{"formula": "5-layer stack of BN in Ab Ba Ac Cb Bc stacking", "case": "stacking listed bottom to top, anions in uppercase", "xc": "LDA", "remark": "not checked against measurements", "interlayer spacing between layers 1 and 2 from the bottom (nearest atomic planes) [Å]": 3.247, "interlayer spacing between layers 2 and 3 from the bottom (nearest atomic planes) [Å]": 3.229, "interlayer spacing between layers 3 and 4 from the bottom (nearest atomic planes) [Å]": 3.234, "interlayer spacing between layers 4 and 5 from the bottom (nearest atomic planes) [Å]": 3.253}
{"formula": "5-layer stack of WSe2 in AbA BcB CbC BcB CaC stacking", "case": "stacking listed bottom to top, anions in uppercase", "xc": "rev-vdW-DF2", "remark": "not checked against measurements", "interlayer spacing between layers 1 and 2 from the bottom (nearest atomic planes) [Å]": 3.185, "interlayer spacing between layers 2 and 3 from the bottom (nearest atomic planes) [Å]": 3.178, "interlayer spacing between layers 3 and 4 from the bottom (nearest atomic planes) [Å]": 3.179, "interlayer spacing between layers 4 and 5 from the bottom (nearest atomic planes) [Å]": 3.187}